Computed values

sodium lutetium sulfide in R-3m, gap: HSE06, wavelength: 450, thickness: 500; r²SCAN+rVV10 with independent particles and HSE06's gap, where absorption reaches 1 per μm (remark: by direct transitions alone, 1.08 eV above the indirect gap); photon energy at which the absorption coefficient reaches 1 μm⁻¹ 4.31 eV
Na5LiO3 in P-3m1; DFT (r2SCAN); formation energy per atom -1.43 eV/atom